Simulation summary

Task: estimate the DFT (r2SCAN) result for BaIr<sub>2</sub>GaP (I4mm, tetragonal).
Answer: V<sub>zz</sub>(Ba) -12.9 ×10²¹ V/m², Ba quadrupolar asymmetry parameter η<sub>Q</sub> 0.00, Ba quadrupolar coupling constant C<sub>Q</sub> (absolute value) 73.8 MHz, max. NQR freq. (Ba) 36.9 MHz, V<sub>zz</sub>(Ga) 2.28 ×10²¹ V/m² and Ga quadrupolar asymmetry parameter η<sub>Q</sub> 0.00

Task: estimate the DFT (r2SCAN) result for YSn2 (Cmmm).
Answer: V<sub>zz</sub>(Y) 1.76 ×10²¹ V/m² and Y quadrupolar asymmetry parameter η<sub>Q</sub> 0.53

Q: What does r²SCAN+rVV10 give for UHIBr (R3m)?
A: The V<sub>zz</sub>(H) is -0.40 ×10²¹ V/m², the H quadrupolar asymmetry parameter η<sub>Q</sub> is 0.09, the H quadrupolar coupling constant C<sub>Q</sub> (absolute value) is 0.027 MHz, the max. NQR freq. (H) is 0.021 MHz, the V<sub>zz</sub>(I) is 9.19 ×10²¹ V/m² and the I quadrupolar asymmetry parameter η<sub>Q</sub> is 0.00.

Q: What does DFT (r2SCAN) give for TlBeMnS3 (Cmcm)?
A: The V<sub>zz</sub>(Tl) is 9.66 ×10²¹ V/m², the Tl quadrupolar asymmetry parameter η<sub>Q</sub> is 0.99, the V<sub>zz</sub>(Be) is 0.042 ×10²¹ V/m², the Be quadrupolar asymmetry parameter η<sub>Q</sub> is 0.36, the Be quadrupolar coupling constant C<sub>Q</sub> (absolute value) is 0.053 MHz and the max. NQR freq. (Be) is 0.027 MHz.

Q: What does DFT (r2SCAN) give for CuIn5S8 (C2)?
A: The V<sub>zz</sub>(Cu) is 0.91 ×10²¹ V/m², the Cu quadrupolar asymmetry parameter η<sub>Q</sub> is 0.47, the Cu quadrupolar coupling constant C<sub>Q</sub> (absolute value) is 4.86 MHz and the max. NQR freq. (Cu) is 2.52 MHz.

Task: estimate the DFT (r2SCAN) result for TaNbRhCu (Pmmm).
Answer: V<sub>zz</sub>(Ta) 3.59 ×10²¹ V/m², Ta quadrupolar asymmetry parameter η<sub>Q</sub> 0.09, Ta quadrupolar coupling constant C<sub>Q</sub> (absolute value) 275 MHz, max. NQR freq. (Ta) 59.0 MHz, V<sub>zz</sub>(Nb) 0.79 ×10²¹ V/m² and Nb quadrupolar asymmetry parameter η<sub>Q</sub> 0.19

Q: What does r²SCAN+U give for NaCaMnO<sub>4</sub> (Cmcm, orthorhombic)?
A: The V<sub>zz</sub>(Na) is -1.34 ×10²¹ V/m², the Na quadrupolar asymmetry parameter η<sub>Q</sub> is 0.53, the Na quadrupolar coupling constant C<sub>Q</sub> (absolute value) is 3.38 MHz, the max. NQR freq. (Na) is 1.77 MHz, the V<sub>zz</sub>(Ca) is 1.41 ×10²¹ V/m² and the Ca quadrupolar asymmetry parameter η<sub>Q</sub> is 0.08.

Task: estimate the DFT (r2SCAN) result for Ba3Pt4Zn2In2 (P-3m1).
Answer: V<sub>zz</sub>(Zn) 8.95 ×10²¹ V/m², Zn quadrupolar asymmetry parameter η<sub>Q</sub> 0.00, Zn quadrupolar coupling constant C<sub>Q</sub> (absolute value) 26.4 MHz, max. NQR freq. (Zn) 7.92 MHz, V<sub>zz</sub>(In) 5.29 ×10²¹ V/m² and In quadrupolar asymmetry parameter η<sub>Q</sub> 0.00